Calculated properties

crystal  symmetry  system  theory  coherence fraction κ_C/(κ_P + κ_C) at room temperature from r2SCAN BTE calculations with one element's mass modified [%]  four-phonon contribution to the total scattering rate of heat-carrying phonons at room temperature with one element's mass modified (BTE, r2SCAN) [%]  mean free path above which phonons carry half of the heat at room temperature (Boltzmann transport equation, r²SCAN, altered mass for one element) [nm]  lattice thermal conductivity along the a axis at room temperature from the Boltzmann transport equation in r2SCAN with the atomic mass of one element changed [W m-1 K-1]  κ_L along b at room temperature (r2SCAN, phonon BTE, modified mass for one element) [W m-1 K-1]  phonon thermal conductivity in the c direction at room temperature from the BTE with r2SCAN force constants and one element assigned a different mass [W m-1 K-1]
Sr2GeSe2S2  Ama2  temperature: 300, mass of: S, mass: 79.0  Boltzmann equation in r2SCAN, with S's mass set to 79  17.43  9.3  14.9  0.87  0.84  0.88